First-principles data

titanium (P6/mmm), +1.5% uniaxial strain along [0001], other dimensions held by MEAM (force field) (remark: without LO-TO splitting) => top zone-centre optical mode 252 cm⁻¹